With r²SCAN, we obtain for Hf3Zr3Pt4Ni2 (space group P-1) (2 + 2 superlattice) a mean distance from Zr to its 7 nearest neighbours of 2.797 Å.